Computed values

alpha-cristobalite SiO₂ (101) surface carrying 4.9 × 10¹⁴ single silanols/cm², band of the bend of OH bonded to La and Si (mixed with the bend of OH bonded to Si; Si-O stretch of OH bonded to Si; one mode per cell) at the reacting site before the step La-O-H* + HfCl4 → La-O-HfCl3* + HCl (earlier: LaCp3 binds at O-H and loses Cp as CpH, then H2O replaces the grafted group's Cp with OH, releasing CpH (twice)), 1.6 nm² per periodic cell; r²SCAN+rVV10 (remark: other bonds also changed, which the equation doesn't show); relative contribution of the named vibration to the band 29 %